Calculated properties

SiHF₃(ads) → SiHF₂(ads) + F(ads) on Ti₅Si₃(0001) with mixed Si/Ti termination by harmonic transition-state theory on optB88-vdW//rev-vdW-DF2 (remark: the same calculation in rev-vdW-DF2 missed its lab check on barriers; the program warned about an electronic state; the barrier may be too low, as DFT didn't follow the whole path; it probably has a faster way to split) → log10 of the forward rate constant in s⁻¹ (200 °C) 10.8, log10 of the forward rate constant in s⁻¹ (300 °C) 11.2, log10 of the forward rate constant in s⁻¹ (400 °C) 11.5, log10 of the backward rate constant in s⁻¹ (300 °C, per site at unit coverages) 1.0, log10 of the reaction probability per collision from the gas (300 °C) 0.0
Cu2Al3 (P-3m1) by PBEsol on rescaled r2SCAN geometries → bulk density of states at the Fermi level 0.234 states/(eV atom)
monoclinic ZrO2 (P21/c), Y on Zr's site next to interstitial H, charge -1, spin 1/2, about C1 symmetry, nucleus: Zr with 7 O at 2.08 to 2.26 Å, 3.24 Å from the atom with the most spin by HSE06 hybrid DFT (remark: not checked against measurements; this charge is never the stable one) → quadrupole coupling eQVzz/h of ⁹¹Zr -14.0 MHz, field-gradient asymmetry η 0.34
amorphous In-Zn oxide (In:Zn = 1:3), O atom (neighbours Zn at 1.92 Å (which has 4 O), Zn at 1.98 Å (4 O), In at 2.05 Å (6 O), In at 2.10 Å (5 O)), defect-free, quenched sample 5, 1 eV broadening, energy scale calibrated to ZnO's measured peak by r2SCAN with half a core hole (remark: such values missed their lab check; a learned potential made the glass) → onset of the O K-edge absorption (where the cross-section reaches 0.25 Mb) 531.79 eV, centroid of the O K-edge absorption (over 528 to 548 eV) 539.19 eV, peak energy of the O K-edge absorption (1st of 4 peaks) 533.8 eV, peak energy of the O K-edge absorption (2nd of 4 peaks) 535.8 eV, peak energy of the O K-edge absorption (3rd of 4 peaks) 540.0 eV, peak energy of the O K-edge absorption (4th of 4 peaks) 546.1 eV
hydroxylated hexagonal La2O3(0001), with 10.0 OH per nm², reaction O-H* + O-La(iPrCp)2* → (O)2La(iPrCp)* + iPrCpH (later ligand exchange; following O-H* + La(iPrCp)3 → O-La(iPrCp)2* + iPrCpH; the grafted La is bonded to one O and two OH of the surface), 1.20 nm² cell by RPBE//r2SCAN+rVV10 (remark: not checked against measurements) → reaction energy (to the separated products) 0.09 eV, reaction energy (to the separated products, at the best site found) 0.04 eV, reaction energy (to the adsorbed products, before desorption) 0.67 eV, desorption energy of the gaseous product -0.59 eV
gaseous AlMe3(PMe3), name: trimethyl(trimethylphosphine)aluminium by binary-encounter-Bethe (BEB) theory on Hartree-Fock orbitals with an ωB97M-V threshold (remark: this method missed its lab check) → peak total electron-impact ionization cross section 24.8 Å²
amorphous Ga-Zn oxide (Ga:Zn = 1:5), O atom (bonded to 4 Zn; 3.98 Å from the defect) at interstitial H (charge -1; as a hydroxyl; nearest metals Zn at 2.3 Å, Zn at 2.3 Å, Zn at 2.4 Å, Zn at 2.6 Å and Zn at 2.9 Å) by r2SCAN meta-GGA (remark: not checked against measurements; a learned potential made the glass; it may ionize in a larger cell; metals trap two of the electrons, and in HSE06 such forms are almost never as stable as charge +1; includes a lasting rearrangement of the glass; without the cell's charged background, about 0.2 eV higher per unit of positive charge; with the core hole its sign may differ) → initial-state O 1s binding-energy shift (relative to its element's mean in the defect-free film) 0.07 eV, initial-state O 1s binding-energy shift (relative to the same atom without the defect) 0.17 eV
CoYSi₂ (Cmcm, no. 63), no grain boundaries, completely diffuse surface scattering, orientation average by PBEsol + a Boltzmann size-effect model (remark: not checked against measurements; its bulk resistivity comes from a calculation that missed its lab check) → thin-film resistivity at 295 K (5 nm thick) 53.8 μΩ cm, thin-film resistivity at 295 K (10 nm thick) 44.4 μΩ cm, thin-film resistivity at 295 K (20 nm thick) 39.7 μΩ cm, thin-film resistivity at 295 K (50 nm thick) 37.1 μΩ cm
bixbyite indium(III) oxide (Ia3̄, no. 206), substitutional Pd impurity at the In site, In site with O coordination number 6 and average bond distance 2.18 Å, supercell moment 0 μB for charge +1, 1 μB for charge 0 by r2SCAN + one-dimensional multiphonon theory with HSE06 coupling (remark: one charge would lose its carrier to a band; other routes probably dominate; such values missed their lab check badly, and real capture can be far faster) → direct multiphonon capture cross-section at 300 K (electron capture at charge +1) 4.6e-21 cm²
α-cristobalite SiO₂(101) surface with 4.9 single silanol groups/nm², reaction O-H* + BEt3 → O-BEt2* + C2H6 (first ligand exchange), 1.63 nm² supercell by HSE06-D3(BJ)//r2SCAN+rVV10 with a CCSD(T) cluster correction (remark: r2SCAN+rVV10 missed its lab check on barriers) → activation barrier (from the adsorbed state) 1.11 eV, transition-state energy (relative to the separated reactants) 0.53 eV, reverse barrier (from the adsorbed products) 2.50 eV, overall barrier (largest rise from any state to a later one, desorption included) 1.11 eV
amorphous InGaZnO4 of low density (4.75 g/cm³), Ga atom (bonded to 4 O; 3.12 Å from the defect) at an O vacancy (charge +2; the missing O was bonded to 2 Ga and 2 Zn; nearest metals Ga at 1.7 Å, Zn at 2.1 Å, Ga at 2.5 Å, Zn at 2.7 Å and Ga at 3.1 Å) by r2SCAN meta-GGA (remark: such values missed their lab check; a learned potential made the glass; includes a lasting rearrangement of the glass; the sign means little, as η is near 1) → quadrupole coupling C_Q of ⁷¹Ga -8.7 MHz, field-gradient asymmetry η 0.95
hydroxylated monoclinic HfO₂ (1̄11) facet with 2.3 terminal OH and 2.3 μ-OH groups per nm², N atom (in C12H30N4W; bonded to 2 C and W, and to Hf of the surface; N-C 1.47 Å, N-W 2.14 Å, N-surface Hf 2.43 Å) of reacted W(NtBu)2(NMe2)2 (turned into C12H31N4OW (with OH from the slab, on Hf and O)), coverage 0.57 × 10¹⁴ cm⁻² by PBEsol ΔSCF on r2SCAN+rVV10 geometries (remark: its lab check passed, but had no case like this; other products may be lower) → core-level N 1s binding energy (from the vacuum level of the adsorbate-free surface, calibrated to one measured line) 403.52 eV
gallium antimonide (F4̄3m, no. 216), knocked-on gallium atom, coordinated by 4 Sb atoms, 144-atom supercell at 0 K by r2SCAN molecular dynamics (remark: not checked against measurements) → mean threshold displacement energy (for any lasting damage, over 6 random directions) 11.9 eV, lowest threshold displacement energy (for any lasting damage, of 10 directions tried) 6.04 eV, mean threshold displacement energy (for a Frenkel pair, not necessarily of the struck atom, over 6 random directions) 12.2 eV, lowest threshold displacement energy (for a Frenkel pair, not necessarily of the struck atom, of 10 directions tried) 6.04 eV
interstitial O near the interface of amorphous Al2O3 on bixbyite In2O3(001), 0.0 Å into the amorphous Al2O3 from interface 2, bonded to 1 Al + 1 In + 1 O at charge +2, bonded to 4 In at charge -2 by r2SCAN meta-GGA (remark: one site in one model; one charge is only metastable; the defect moves or rebonds away from this site; its depth differs with its charge; the same calculation in HSE06 missed its lab check) → transition level above valence band of bixbyite In2O3 (0/-1) 2.01 eV, transition level above valence band of bixbyite In2O3 (0/-2) 1.80 eV
vapor-phase conversion of Hf(CH₃)₃F and Al(CH₃)₃ into Hf(CH₃)₄ and Al(CH₃)₂F by exchange of ligands by r2SCAN-D4//ωB97X-D3(BJ) (remark: not checked against measurements) → reaction enthalpy at 298 K 39.4 kJ/mol
2H-aluminum nitride, Hf–Zn defect pair (Hf_Al–Zn_Al), net charge 0 e by r2SCAN meta-GGA → Bader charge of N (one atom 1.3 Å from the defect's centre) -2.03 e, Bader charge of N (one atom 2.2 Å from the defect's centre) -2.21 e, Bader charge of N (mean over 2 atoms 2.5 Å from the defect's centre) -2.25 e, Bader charge of N (mean over 2 atoms 3.2 Å from the defect's centre) -2.21 e, Bader charge of N (one atom 3.4 Å from the defect's centre) -2.25 e, Bader charge of Al (mean over 2 atoms 3.9 Å from the defect's centre) 2.42 e